DFT results

## ScInN2 (space group C2/m)
PET-MAD-S 1.6 (machine-learned potential) results
remark: without LO-TO splitting
top zone-centre optical mode: 625 cm⁻¹

## PtCd2Zn (space group P4/mmm)
optB88-vdW results
remark: without LO-TO splitting
top zone-centre optical mode: 190 cm⁻¹

## RhO2, sheet, -2% biaxial strain in its plane
GGA-PBE results
remark: without LO-TO splitting
top zone-centre optical mode: 551 cm⁻¹

## Rb2Na2Se3S3 (space group Cm)
GGA-PBE results
remark: without LO-TO splitting
top zone-centre optical mode: 417 cm⁻¹

## HfTi2GeO8 (space group Pmm2)
GGA-PBEsol results
remark: without LO-TO splitting
top zone-centre optical mode: 751 cm⁻¹

## GaZn (space group P-6m2), on the lattice of CdZn
GGA-PBEsol results
remark: without LO-TO splitting
top zone-centre optical mode: 135 cm⁻¹

## Sc3La (space group Fm-3m)
GGA-PBE results
remark: without LO-TO splitting
top zone-centre optical mode: 180 cm⁻¹

## Al3NPAs (space group P3m1)
PET-OMAD-S (machine-learned potential) results
remark: without LO-TO splitting
top zone-centre optical mode: 658 cm⁻¹

## HfW2TaSi4 (space group Pm)
PET-OMat-S (machine-learned potential) results
remark: without LO-TO splitting
top zone-centre optical mode: 446 cm⁻¹

## vanadium mononitride (space group Fm-3m)
DFT-LDA results
remark: without LO-TO splitting
top zone-centre optical mode: 415 cm⁻¹

## Y2GeSiO7 (space group Cm)
SevenNet-0 (machine-learned potential) results
remark: without LO-TO splitting
top zone-centre optical mode: 984 cm⁻¹

## Ba2PCl (space group R-3m), uniaxial strain ∥ [1-100]: +4.5%, transverse dimensions constant
PET-OMat-S (machine-learned potential) results
remark: without LO-TO splitting
top zone-centre optical mode: 208 cm⁻¹